Computed values

Q: What does DFT-PBEsol give for Cu₃Al₂GaTe₆ (No. 157)?
A: The density of electronic states g(E) within roughly 0.4 eV on either side of the Fermi level is 0.225 states/eV per atom, the shear modulus (VRH average) is 18.74 GPa, the Hill-averaged Young's modulus is 50.40 GPa, the highest Γ-point phonon frequency of the simulation cell is 344.1 1/cm, the energy relative to the composition-weighted average of CuGaTe₂ and CuAlTe₂ in their P3m1 forms is -1.288 meV/atom and the ν_H is 0.345.

Q: What does DFT-r2SCAN give for a neutral O vacancy in LuCu2O4 (I41/a) (28-atom cell)?
A: The density of electronic states g(E) within roughly 0.4 eV on either side of the Fermi level is 0.229 states/eV per atom, the DOS spin polarization near E_F is 63.03 %, the total spin moment per cell is 4 μB and the largest local magnetic moment (spin contribution) is 0.511 μB.